Simulation summary

Formula, Space group, System, Functional, Remark, Result
MgMnHfSe4 (magnesium manganese hafnium selenide), Imma, "v_Mn⁰ center, supercell of 28 atoms", GGA-PBEsol, "doubtful: the average over energy may be far from the value at the Fermi level itself, and can even change the other way", N(E) within ~0.4 eV of EF 0.196 states/eV per atom
AgLaSrSTe2, Cmcm, "(010)-oriented surface, thickness t = 14.4 Å", WC, -, theoretical energy gap 1.29 eV
Sr4TiCoO8 (strontium titanium cobalt oxide), Cmmm, "O_i⁰ center, supercell of 28 atoms", r²SCAN, -, largest on-site spin moment 0.817 μ_B
Ir2Pd3 intermetallic, R-3m, -, DFT-LDA, -, N(E) within ~0.2 eV of EF 1.306 states/eV per atom
CeOsSi3, I4mm, "(100) surface, 6.2 Å film", HSE, -, N(E) within ~0.2 eV of EF 0.580 states/eV per atom
In3AlAs2Sb2, P1, "neutral As vacancy (next to 2 Al and 2 In), 32-atom cell, from the pure elements", GGA-PBEsol, -, formation enthalpy 2.62 eV
LiSbS2, R-3, "v_S⁰ center (5-fold site), 48-atom supercell, elemental reference states", HSE, doubtful: it includes the strain energy of another functional's geometry, formation enthalpy 1.64 eV
TaRuO4 (tantalum ruthenium oxide), I41md, -, GGA-PBEsol, doubtful, elastic tensor component C44 105.5 GPa; Poisson's ratio (Voigt–Reuss–Hill average) 0.325; polycrystalline P-wave velocity 6.795 km/s; S-wave velocity of the polycrystalline material 3.460 km/s; Debye temperature from elastic constants 518.5 K
AuNiSb, F-43m, "(110) surface, 10.6 Å film", r2SCAN+rVV10, doubtful, N(E) within ~0.2 eV of EF 0.603 states/eV per atom
Ca2TaIr4Ga3 intermetallic, C222, "Si_Ga center (4-fold site), sublattice concentration 1/9", BLYP, -, N(E) within ~0.4 eV of EF 0.500 states/eV per atom
V5Co intermetallic, Cmmm, "(010)-oriented surface, thickness t = 18.3 Å", GGA-PBEsol, -, work function 4.88 eV
K2SiP2, Ibam, "Ge_Si center, sublattice concentration 1/6", PET-OMAD-S (machine-learned potential), -, energy of substitution 0.61 eV
Cr3CoTe8, C2/m, -, rVV10, -, ΔEf -0.11 eV per atom
Rb3As2 (rubidium arsenide), C2/c, "(110)-oriented surface, thickness t = 12.6 Å", N12, -, work function 1.56 eV
NaHgPO4, Cmcm, "Ge substituting for P, 1 in 4", GGA-PBEsol, -, energy of substitution 5.12 eV
Mg3Y3Au2Ga intermetallic, P-62m, "(10-10)-oriented surface, thickness t = 6.6 Å", HSE, -, N(E) within ~0.2 eV of EF 0.802 states/eV per atom
PtTiS3Se, P3m1, "P_S center (site 3 of 3), sublattice concentration 1/12", rVV10, -, energy of substitution 1.79 eV
BaPt2Al2 intermetallic, P4/nmm, "(100)-oriented surface, thickness t = 4.4 Å", GGA-PBEsol, -, work function 3.15 eV
GaAl3AsSb3, P3m1, -, r2SCAN+SOC, doubtful: it includes the strain energy of another functional's geometry, ΔEf -0.28 eV per atom
MnFeB3 (manganese iron boride), Cmcm, -, r²SCAN, -, N(E) within ~0.2 eV of EF 0.425 states/eV per atom; spin polarization ratio near the Fermi energy -30.90 %; largest on-site spin moment 2.209 μ_B
Mg4ZnIn5 intermetallic, P4/mmm, "(110)-oriented surface, thickness t = 8.9 Å", DFT-LDA, -, work function 4.22 eV
MoRhP, Pnma, "neutral P-on-Rh antisite, 24-atom cell, from the pure elements", r2SCAN+SOC, doubtful: it includes the strain energy of another functional's geometry, formation enthalpy 3.57 eV
Sn4HfS3Se7, P3m1, "H_i⁰ center, 45-atom supercell, elemental reference states", rVV10, -, formation enthalpy 0.57 eV
NbNi4P2 (niobium nickel phosphide), P42/mnm, "(001)-oriented surface, thickness t = 5.3 Å", r²SCAN, -, N(E) within ~0.2 eV of EF 0.825 states/eV per atom
RbAgO2 (rubidium silver oxide), Pmmm, "v_O⁰ center, supercell of 32 atoms", HSE, -, theoretical maximum bandgap in the neighbourhood of the Fermi energy 1.309 eV; theoretical HOMO-LUMO energy gap ΔEHL 1.309 eV
Zr2TiC, P-6m2, -, r²SCAN, "doubtful: the average over energy may be far from the value at the Fermi level itself, and can even change the other way", N(E) within ~0.4 eV of EF 0.762 states/eV per atom
SnAl2Si3O11, P1, -, rev-vdW-DF2, -, V/N 13.6 Å³ per atom
Ti2Ir2In, P4/mbm, "neutral Ti-on-In antisite, 30-atom cell, from the pure elements", r²SCAN, -, formation enthalpy -0.08 eV
Hf2CN, R3m, "neutral N-on-C antisite, 28-atom cell", HSE, -, N(E) within ~0.4 eV of EF 0.255 states/eV per atom
LaYPt2 intermetallic, Amm2, "(010)-oriented surface, thickness t = 3.8 Å", r²SCAN, -, average distance from each atom to its closest neighbor 2.796 angstrom; film thickness t from the outermost nuclear positions 2.551 angstrom; separation of the closest pair of atoms 2.764 angstrom
perovskite VYO3, Pnma, -, HSE, -, net magnetic moment μ 0.40 μB per atom
Nb2VS6 (niobium vanadium sulfide), Cm, -, HSE06+D3(BJ), doubtful, theoretical energy gap 0.52 eV